First-principles data

crystal; case; method; remark; ΔE vs. polar Pca21 film [meV per formula unit]
tetragonal (P42/nmc) HfO2 with uncompensated vacancies on 1.56% of the O sites; clamped to the polar phase's (111) plane at +2% biaxial strain, in its own lowest orientation, Hf32O63 cell; PBEsol; "the same calculation in r2SCAN+rVV10 missed its lab check; the tetragonal cell is distorted, and is tetragonal only on average"; 43.1